| formula | space group | system | functional | result |
|---|---|---|---|---|
| SnSi3CGe3 | Pm | +3% biaxial strain in the (001) plane | optB88-vdW | D(E) averaged from about 0.2 eV below to about 0.2 eV above E_F 0.139 states/eV per atom |
| Cu2In2SnSb | P-4m2 | +4.5% biaxial strain in the (001) plane, other dimensions held | PBEsol | D(E) averaged from about 0.2 eV below to about 0.2 eV above E_F 0.377 states/eV per atom; energy difference ΔE with respect to the unstrained lattice 39.39 meV per atom; mean biaxial stress (tension positive) 6.141 GPa |